{"formula": "hydroxylated α-Al2O3(0001) with 15.3 bridging OH/nm²", "case": "reaction O-H* + O-AlCl2* → (O)2AlCl* + HCl (later ligand exchange; following O-H* + AlCl3 → O-AlCl2* + HCl; the grafted Al is bonded to one O and two OH of the surface), 1.37 nm² cell", "xc": "HSE06-D3(BJ)//r2SCAN+rVV10", "remark": "not checked against measurements", "reaction energy (to the separated products) [eV]": 0.89, "reaction energy (to the separated products, at the best site found) [eV]": 0.80, "reaction energy (to the adsorbed products, before desorption) [eV]": 0.42, "desorption energy of the gaseous product [eV]": 0.46}
{"formula": "YMgPd", "sg": "P-62m", "case": "r2SCAN structure", "xc": "GGA-PBEsol", "ballistic conductance per area (across the (0001) plane) [×10¹⁵ S/m²]": 0.588, "ballistic conductance per area (across the (10-10) plane) [×10¹⁵ S/m²]": 0.359, "ballistic conductance per area (across the (11-20) plane) [×10¹⁵ S/m²]": 0.359, "ballistic conductance per area (across the (10-11) plane) [×10¹⁵ S/m²]": 0.563}
{"formula": "cubic zinc telluride", "case": "Cu_i", "xc": "HSE06", "remark": "the guest may have taken a host atom's site", "distance from the Cu atom to its nearest neighbour, Zn (charge -1) [Å]": 2.54}
{"formula": "non-crystalline InGaZnO4 formed by cooling at 270 kelvin per picosecond", "case": "O atom (neighbours Ga at 1.84 Å (which has 4 O), Zn at 2.00 Å (4 O), In at 2.11 Å (5 O)), defect-free, quenched sample 1, 1 eV broadening, energy scale calibrated to ZnO's measured peak", "xc": "r2SCAN with a full core hole", "remark": "not checked against measurements; a learned potential made the glass", "peak cross-section of the O K-edge absorption (1st of 3 peaks) [Mb]": 0.95, "peak cross-section of the O K-edge absorption (2nd of 3 peaks) [Mb]": 0.86, "peak cross-section of the O K-edge absorption (3rd of 3 peaks) [Mb]": 0.49}
{"formula": "a-In–Ga–Zn–O with cation ratio In:Ga:Zn = 1:3:6", "case": "O atom (bonded to 1 Ga and 3 Zn; 2.75 Å from the defect) at interstitial H (charge -1; as a hydroxyl; nearest metals Ga at 2.4 Å, Zn at 2.5 Å, Zn at 2.6 Å, Zn at 2.7 Å and Ga at 2.9 Å)", "xc": "HSE06 on r2SCAN geometries", "remark": "such values missed their lab check; a learned potential made the glass; metals trap two of the electrons, and in HSE06 such forms are almost never as stable as charge +1; includes a lasting rearrangement of the glass", "quadrupole coupling C_Q of ¹⁷O [MHz]": -3.37}
{"formula": "180° polarization domain wall on the (010) plane of orthorhombic Hf0.911Si0.089O2 (space group No. 29, Pca2_1)", "case": "with the tetragonal pattern reversed and the polar layers in register, which is locally Pbca, one random arrangement of 168 sites", "xc": "r2SCAN+rVV10", "remark": "not checked against measurements", "wall energy [mJ/m²]": 18}
{"formula": "Lu2Pd2In", "sg": "P4/mbm", "case": "r2SCAN structure", "xc": "r2SCAN with spin–orbit coupling + Boltzmann transport with a constant mean free path", "remark": "the same calculation in r2SCAN missed its lab check", "ordinary weak-field Hall coefficient at 295 K (negative if electron-like) (field along a) [×10⁻¹⁰ m³/C]": -1.31, "ordinary weak-field Hall coefficient at 295 K (negative if electron-like) (field along c) [×10⁻¹⁰ m³/C]": -2.58, "ordinary weak-field Hall coefficient at 295 K (negative if electron-like) (averaged over directions) [×10⁻¹⁰ m³/C]": -1.74}
{"formula": "gaseous SiHFCl", "case": "name: chlorofluorosilyl radical", "xc": "ωB97M-V//ωB97X-D3(BJ)", "change in the cation's energy on relaxing from the neutral's geometry [eV]": -1.22, "change in the anion's energy on relaxing from the neutral's geometry [eV]": -0.80}
{"formula": "reaction of the F⁻ anion with the silicon nitride model compound Si(OH)3-NH2 to break the Si–N bond under aqueous conditions", "case": "1 further explicit water, etchant at 1 mol/L, associative path", "xc": "ωB97M-V/C-PCM//B3LYP-D4", "remark": "this method missed its lab check; with so few waters the separated reactants lie too high, so the etchant seems too reactive; ωB97M-V's Si-N barriers are far below those from measured etch rates", "Gibbs energy barrier at 25 °C (largest rise from the reactants or any minimum reached first) [kJ/mol]": 31.6, "log10 of the Eyring rate per bond in s⁻¹ (25 °C, 1 mol/L of etchant)": 7.3}
{"formula": "the gas-phase silylation WF6 + SiH2Cl2 → W(SiHCl2)F5 + HF", "xc": "transition-state theory with Eckart tunneling on r2SCAN-D4//ωB97X-D3(BJ)", "remark": "not checked against measurements", "log10 of the rate constant in cm³ molecule⁻¹ s⁻¹ (100 °C, high-pressure limit)": -42.5, "log10 of the rate constant in cm³ molecule⁻¹ s⁻¹ (200 °C, high-pressure limit)": -36.5, "log10 of the rate constant in cm³ molecule⁻¹ s⁻¹ (300 °C, high-pressure limit)": -32.6, "log10 of the rate constant in cm³ molecule⁻¹ s⁻¹ (400 °C, high-pressure limit)": -29.8}
{"formula": "diamond-cubic Ge", "sg": "Fd-3m", "case": "S on Ge's site next to interstitial O, at the measured lattice, charge 0, C1 symmetry, atom: the defect's S, with 3 Ge as neighbours", "xc": "r²SCAN", "single-atom (Einstein) wavenumber (stiffest axis, with all other atoms held) [cm-1]": 333, "single-atom (Einstein) wavenumber (middle axis, with all other atoms held) [cm-1]": 269, "single-atom (Einstein) wavenumber (softest axis, with all other atoms held) [cm-1]": 108}
{"formula": "clean W(110)", "case": "surface W atom (bonded to 10 W, and to C and Pt of the adsorbate; 0.1 Å above the adsorbate-free surface's top heavy atom) beside reacted Pt(MeCp)Me3 (split into C8H13Pt (on W) and CH3 (on W)), coverage 0.88 per nm²", "xc": "RPBE ΔSCF on r2SCAN+rVV10 geometries", "remark": "its lab check passed, but had no case like this; other products may be lower", "core-level W 4f7/2 binding energy (from the Fermi level, calibrated to one measured line) [eV]": 31.44, "core-level W 4f7/2 binding-energy shift (relative to the substrate's own line) [eV]": 0.05}
{"formula": "the reaction CH3NCH2* → CH3NCH* + H* on Rh(111)", "xc": "rev-vdW-DF2", "C-H distance in the transition state (breaking bond) [Å]": 1.45, "magnitude of the transition state's imaginary frequency (rigid slab) [cm-1]": 695, "net Bader charge on the adsorbate in the transition state [e]": -0.24, "zero-point correction to the forward barrier [eV]": -0.13}
{"formula": "atomic Br adsorbed on bare C54-TiSi2(001)", "case": "coverage 0.64 per nm²", "xc": "r2SCAN+rVV10", "remark": "the clean slab may have lower forms; the thin slab distorts; the surface is metastable, as it has a lower form; a bond of the surface opens", "deformation energy of the surface [eV]": 0.31, "interaction energy of the deformed adsorbate and surface [eV]": -4.23, "nonlocal dispersion term of the adsorption energy [eV]": -0.19, "zero-point energy change on adsorption [eV]": 0.02, "highest harmonic wavenumber of the adsorbate [cm-1]": 119}
{"formula": "gaseous GeH2Br", "case": "name: bromogermyl radical", "xc": "ωB97M-V//ωB97X-D3(BJ)", "change in the cation's energy on relaxing from the neutral's geometry [eV]": -0.97, "change in the anion's energy on relaxing from the neutral's geometry [eV]": -0.78}
{"formula": "fully strained (unrelaxed in-plane) epitaxial Pt layer on Pd(110)", "case": "3 monolayers", "xc": "r2SCAN+rVV10", "remark": "the program warned about an electronic state; the slab's magnetism may be an artefact", "work function [eV]": 5.38, "shortest distance from the first layer to substrate Pd [Å]": 2.74, "Bader charge per atom of the first layer [e]": -0.07, "magnitude of the top layer's Hirshfeld spin moment per atom [μB]": 0.35, "top layer's d-band centre relative to the Fermi level [eV]": -2.33}
{"formula": "bilayer-stepped 4H-SiC(000-1), otherwise H-saturated", "case": "reaction NH3(g) → NH2* + H* (dissociative adsorption; NH2 goes to the Si atom and H to the C atom) at an atom of a step's edge and a top atom bonded to it (bare Si and bare C), 2.62 nm² cell", "xc": "rev-vdW-DF2//r2SCAN+rVV10", "remark": "not checked against measurements", "adsorption energy before reaction (negative if bound) [eV]": -1.29, "reaction energy (from the separated reactants to the product) [eV]": -3.10}
{"formula": "pseudomorphic V on monolayer MoS2", "case": "3 monolayers", "xc": "r2SCAN+rVV10", "work function [eV]": 3.41, "shortest distance from the first layer to substrate S [Å]": 2.34, "Bader charge per atom of the first layer [e]": 0.65, "magnitude of the top layer's Hirshfeld spin moment per atom [μB]": 2.18, "top layer's d-band centre relative to the Fermi level [eV]": 0.90}
{"formula": "gaseous WCl2(OH)", "case": "name: dichloro(hydroxo)tungsten", "xc": "ωB97X-D3(BJ)", "zero-point energy [eV]": 0.428, "lowest harmonic wavenumber [cm-1]": 94, "highest harmonic wavenumber [cm-1]": 3828}
{"formula": "Si2H6/NiSi(111) (Ni/Si termination, acac precoverage 1.9 × 10¹⁴ cm⁻²)", "case": "1.54 nm² cell, acac: acetylacetonate", "xc": "RPBE//rev-vdW-DF2", "remark": "the same calculation in rev-vdW-DF2 missed its lab check on clean surfaces; an adsorbed state may be short-lived; the clean surface's cell may differ in width; it binds differently on the clean surface", "change in adsorption energy from the clean surface (positive if weaker) [eV]": -0.10}
{"formula": "polar Pca2₁ Hf0.5Zr0.5O2 containing Gd on 6.25% of cation sites together with compensating O-site vacancies on 1.56% of O sites", "case": "clamped to the polar phase's (111) plane at -3% biaxial strain, in its own lowest orientation, one quasi-random Hf15Zr15Gd2O63 cell", "xc": "r²SCAN", "remark": "not checked against measurements", "shortest edge of the pseudocubic cell [Å]": 5.037, "middle edge of the pseudocubic cell [Å]": 5.074, "longest edge of the pseudocubic cell [Å]": 5.211}
{"formula": "amorphous In-Ga oxide (In:Ga = 3:1)", "case": "In atom (bonded to 6 O at 2.11 to 2.24 Å), defect-free, quenched sample 4", "xc": "r2SCAN with semicore states", "remark": "such values missed their lab check, which had only other elements; a learned potential made the glass", "quadrupole coupling C_Q of ¹¹⁵In [MHz]": 186}
{"formula": "polar orthorhombic (Pca21) HfO2 with uncompensated vacancies on 1.56% of the O sites", "case": "(001) film at +2% biaxial strain, Hf32O63 cell", "xc": "r2SCAN+rVV10", "mean Bader charge of Hf [e]": 2.70, "mean Bader charge of O [e]": -1.37}
{"formula": "Cd_B defect in a freestanding h-BN monolayer", "xc": "HSE06", "remark": "depends on the cell's size; not checked against measurements", "formation energy when neutral (from hcp Cd and α-B) [eV]": 8.72}